Within one-shot HSE06 on r2SCAN+rVV10 orbitals and geometries, a t-HfO₂ (101) slab in vacuum (P42/nmc, 6 cation layers) (indexed on a 3.6 × 3.6 × 5.2 Å cell, bare, doped with 1 Ca for Hf and 1 O vacancy per 45 Å² cell, dopants in the second cation layer) (remark: not checked against measurements; the doped film is only metastable) is found to have a solution energy (taking up rock-salt CaO and giving off monoclinic HfO2) of -1.115 eV per Ca.